Simulation summary

compound; method; result
1.12 µm of Al2Ga2As3Sb, doped to 1e15 cm⁻³; diode avalanche simulation with ionisation coefficients from HSE06-matched PBE bands and PBE phonons; electrical breakdown voltage 37.6 V
1.6 µm of Al4As3Sb, doped to 1e15 cm⁻³; VASP (PBE); "electrical breakdown voltage 51.8 V; threshold energy for electron-initiated impact ionization 2.57 eV; electron drift velocity at breakdown 0.652 10⁷ cm/s"
GeSi (1.15 µm, 1e15 cm⁻³ doping); VASP (mBJ); "electrical breakdown voltage 33.9 V; electron drift velocity at breakdown 0.780 10⁷ cm/s; field at which the hole impact ionization coefficient reaches 10⁴ cm⁻¹ 0.316 MV/cm"
2e15 cm-3 doped 2H-BP of thickness 10 µm; VASP (PBE); "electrical breakdown voltage 621 V; critical field Ec 0.822 MV/cm; electric field F at αe = 10⁴ cm⁻¹ 1.13 MV/cm; electron drift velocity at breakdown 1.05 10⁷ cm/s"
1.1 µm of Al3GaAs4, doped to 1e15 cm⁻³; VASP (PBE); "electrical breakdown voltage 40.6 V; log₁₀ tunnelling current density at breakdown -19.2 A/cm²; field at which the hole impact ionization coefficient reaches 10⁴ cm⁻¹ 0.408 MV/cm"
16 µm of 3C-C, doped to 4e15 cm⁻³; VASP (PBE); "electrical breakdown voltage 2500 V; electron drift velocity at breakdown 1.67 10⁷ cm/s; threshold energy for hole-initiated impact ionization 6.28 eV"
1 µm of AlInP2, doped to 1e15 cm⁻³; VASP (PBE); "electrical breakdown voltage 58.8 V; log₁₀ tunnelling current density at breakdown -15.9 A/cm²; field at which the hole impact ionization coefficient reaches 10⁴ cm⁻¹ 0.617 MV/cm"
10 µm of 4H-GaN, doped to 2e15 cm⁻³; VASP (mBJ); "electrical breakdown voltage 2370 V; critical field Ec 2.56 MV/cm; electron drift velocity at breakdown 0.859 10⁷ cm/s"
AlAs (1 µm, 1e15 cm⁻³ doping); VASP (mBJ); "electrical breakdown voltage 50.6 V; field at which the hole impact ionization coefficient reaches 10⁴ cm⁻¹ 0.589 MV/cm"
zb-Al3GaN4 layer (thickness d = 20 µm, doping N = 4 × 10¹⁵ cm⁻³); VASP (PBE); "electrical breakdown voltage 3640 V; critical field Ec 2.67 MV/cm; log₁₀ tunnelling current density at breakdown -9.65 A/cm²; threshold energy for hole-initiated impact ionization 4.02 eV"
10 µm of 3C-GaN, doped to 2e15 cm⁻³; VASP (mBJ); electrical breakdown voltage 1630 V
Ga2AsP (0.7 µm, 5e15 cm⁻³ doping); diode avalanche simulation with ionisation coefficients from HSE06-matched PBE bands and PBE phonons; electrical breakdown voltage 32.0 V
1.1 µm of Al3InP4, doped to 1e15 cm⁻³; diode avalanche simulation with ionisation coefficients from HSE06-matched PBE bands and PBE phonons; electrical breakdown voltage 73.4 V
zb-BN layer (thickness d = 20 µm, doping N = 4 × 10¹⁵ cm⁻³); PBE bands corrected to HSE06 with PBE electron-phonon scattering, in energy-diffusion and device equations; electrical breakdown voltage 5930 V
1.4 µm thick InP layer with a doping concentration of 1.5 × 10¹⁶ cm⁻³; diode avalanche simulation with ionisation coefficients from HSE06-matched PBE bands and PBE phonons; electrical breakdown voltage 59.6 V
0.7 µm of Ga3InAs4, doped to 1e15 cm⁻³; VASP (mBJ); "electrical breakdown voltage 23.9 V; log₁₀ tunnelling current density at breakdown -10.5 A/cm²; threshold energy for electron-initiated impact ionization 2.89 eV; electron drift velocity at breakdown 0.424 10⁷ cm/s; field at which the hole impact ionization coefficient reaches 10⁴ cm⁻¹ 0.338 MV/cm"
(GeSi)(Si) (1.38 µm, 2e15 cm⁻³ doping); diode avalanche simulation with ionisation coefficients from HSE06-matched PBE bands and PBE phonons; electrical breakdown voltage 40.9 V
GaP (1 µm, 1e15 cm⁻³ doping); VASP (mBJ); "electrical breakdown voltage 54.2 V; threshold energy for electron-initiated impact ionization 3.45 eV"
2H-SiC with a thickness of 10 µm and a doping density of 1 × 10¹⁶ cm⁻³; VASP (mBJ); "electrical breakdown voltage 997 V; critical field Ec 1.88 MV/cm; electron drift velocity at breakdown 1.09 10⁷ cm/s; threshold energy for hole-initiated impact ionization 4.67 eV"
1 µm of AlGaAs2, doped to 1e15 cm⁻³; VASP (mBJ); "electrical breakdown voltage 41.8 V; threshold energy for electron-initiated impact ionization 3.13 eV; electron drift velocity at breakdown 0.521 10⁷ cm/s; field at which the hole impact ionization coefficient reaches 10⁴ cm⁻¹ 0.456 MV/cm"
2H-AlGaN2 with a thickness of 5 µm and a doping density of 2.3 × 10¹⁶ cm⁻³; VASP (PBE); "electrical breakdown voltage 1140 V; critical field Ec 3.47 MV/cm; log₁₀ tunnelling current density at breakdown -3.89 A/cm²; electron drift velocity at breakdown 0.932 10⁷ cm/s"